{"formula": "Ta5TiC5Si", "sg": "Cm", "case": "neutral H interstitial, 36-atom cell, from the pure elements", "xc": "HSE06", "remark": "doubtful: it includes the strain energy of another functional's geometry", "defect formation energy [eV]": 0.43}
{"formula": "TaVRh6", "sg": "P4/mmm", "case": "neutral V-on-Ta antisite, 32-atom cell, from the pure elements", "xc": "HSE06", "remark": "doubtful: it includes the strain energy of another functional's geometry", "defect formation energy [eV]": 1.31}
{"formula": "cubic Zn₂Ni₆N", "sg": "#225", "case": "(111) slab, 16.6 Å film", "xc": "r2SCAN", "WF [eV]": 5.28}
{"formula": "orthorhombic Fe₃Sr₂O₃Se₂", "sg": "#55", "case": "As at the Se position (AsSe), 1 in 8", "xc": "r2SCAN", "DOS within ~0.4 eV of E_F [states/eV per atom]": 0.230, "spin polarisation in the vicinity of the Fermi level [%]": -75.36, "net magnetic moment of the simulation cell (spin only) [Bohr magnetons]": 48.99, "maximum spin magnetic moment on a single atom [Bohr magnetons]": 3.550}